First-principles data

## S6 Sn1 (#2)
r2SCAN+rVV10 results
mass density: 2.84 g/cc
formation energy ΔE_cp relative to the most competing phases: 23 meV/atom
cohesive energy: 3.33 eV atom⁻¹